According to DFT (LDA), a Si-on-Ge substitution in C38-type MnAlGe (12.5% Si-doped) has a N(E) within ~0.4 eV of E_F of 0.591 states/eV per atom, a spin polarisation of the electronic states near the Fermi level of -28.48 %, a total magnetization of the cell of 15.87 Bohr magnetons and a maximum local spin moment of 2.092 Bohr magnetons. At the LAK level, a neutral Al vacancy (site 2 of 2) in Al3Sn (I4/mmm) (32-atom cell) (remark: doubtful) shows a N(E) within ~0.4 eV of E_F of 0.451 states/eV per atom. At the DFT-r2SCAN level, a neutral Au-on-Ag antisite in L12-ordered Au3Ag (periodic cell with 32 atoms) shows a N(E) within ~0.4 eV of E_F of 0.272 states/eV per atom. According to DFT-PBEsol, a Ta-on-Hf substitution in D023 HfAl3 (25% Ta-doped) has a N(E) within ~0.4 eV of E_F of 0.325 states/eV per atom. According to DFT-PBE, fcc Pd (remark: doubtful) has a N(E) within ~0.4 eV of E_F of 1.649 states/eV per atom. According to DFT (LDA), C substituting for N (next to 3 Nb and 3 Ta) in TaNb2N3 (P-6m2) (8.33% C) (remark: doubtful) has a N(E) within ~0.4 eV of E_F of 0.207 states/eV per atom. According to WC, trigonal HfTaNbC3 (P-3m1) has a N(E) within ~0.4 eV of E_F of 0.275 states/eV per atom. According to DFT-r2SCAN, trigonal Y3Ti5CdSi6 (P31m) has a N(E) within ~0.4 eV of E_F of 0.483 states/eV per atom, a spin polarisation of the electronic states near the Fermi level of 12.68 % and a maximum local spin moment of 0.742 Bohr magnetons.